DFT results

* Zn3MgSe4 (P-43m), P_Mg, chemically ordered alloy: DD-RSH-CAM shortest P–Se bond length, q = 0 2.48 Å, Δr(P) from the lattice site, q = 0 0.63 Å, shortest P–Zn bond length, q = -1 2.43 Å, Δr(P) from the lattice site, q = -1 0.81 Å, shortest P–Se bond length, q = -2 2.27 Å, Δr(P) from the lattice site, q = -2 1.45 Å